{"formula": "LuNb2AlC2", "sg": "P6_3/mmc", "xc": "DFT-r2SCAN", "volume [Å³ per atom]": 14.5}
{"formula": "Cs2BiSe6", "sg": "R-3", "xc": "r2SCAN+rVV10", "energy of formation [eV per atom]": -0.66}
{"formula": "CsVWO6", "sg": "P4_1", "xc": "r2SCAN, of the electrons alone, at long wavelengths", "refractive index": 2.214, "birefringence": 0.198}
{"formula": "Mn8Al3B6", "sg": "Cmmm", "xc": "DFT-r2SCAN", "remark": "the magnetic order is undecided", "net moment [μB per atom]": 0.00}
{"formula": "Tl2YSbS4", "sg": "P2/c", "xc": "DFT-r2SCAN", "volume [Å³ per atom]": 26.5}
{"formula": "LuIn8P9S36", "sg": "I-4", "xc": "r2SCAN+rVV10", "static permittivity": 8.8}
{"formula": "B1 CsH", "xc": "DFT-HSE06", "energy of formation [eV per atom]": -0.18, "lab value": "formation enthalpy = -54.2 kJ/mol (rock-salt, 298 K)"}
{"formula": "Cd2Pt3O8", "sg": "R-3m", "case": "temperature: 300", "xc": "Boltzmann equation in PET-MAD, on a structure that the potential relaxed and DFT didn't", "mean lattice thermal conductivity at 300 K by the Boltzmann equation in a learned potential [W/(m K)]": 16.10, "lattice thermal conductivity in its best direction at 300 K by the Boltzmann equation in a learned potential [W/(m K)]": 19.69, "lattice thermal conductivity in its worst direction at 300 K by the Boltzmann equation in a learned potential [W/(m K)]": 8.92, "ratio of the best direction's lattice thermal conductivity to the worst's at 300 K by the Boltzmann equation in a learned potential": 2.21, "mean lattice thermal conductivity with one isotope of each element at 300 K by the Boltzmann equation in a learned potential [W/(m K)]": 16.31, "mean width of the phonons, as a share of their frequency, at 300 K by the Boltzmann equation in a learned potential [%]": 1.0}
{"formula": "double perovskite Ba2MgMoO6", "xc": "r2SCAN with independent particles and HSE06's gap, at 589 nm", "birefringence at 589 nm, if that lies below the direct gap": 0.000, "refractive index at 589 nm, if that lies below the direct gap": 2.29}
{"formula": "AlRh(BO3)2", "sg": "R-3", "xc": "DD-r2SCANH with spin-orbit coupling", "calculated band gap [eV]": 5.05}
{"formula": "NaCa2N", "sg": "P63/mmc", "xc": "DFT (LDA)", "energy of formation [eV per atom]": -0.75}
{"formula": "Ca(N3)2", "sg": "C2/m", "xc": "DFT-r2SCAN", "remark": "without LO-TO splitting", "top optical phonon [cm⁻¹]": 2199}
{"formula": "K8Cr4UO18(NO3)2", "sg": "P-1", "xc": "DFT-r2SCAN", "energy of formation [eV per atom]": -1.97}
{"formula": "WAl3", "sg": "I4/mmm", "xc": "DFT-r2SCAN", "volume [Å³ per atom]": 14.9}
{"formula": "Ca2SbI", "sg": "R-3m", "xc": "r2SCAN+rVV10", "energy of formation [eV per atom]": -1.48}
{"formula": "Cd4B6O13", "sg": "I-43m", "xc": "DFT-HSE06", "calculated least direct gap [eV]": 4.31}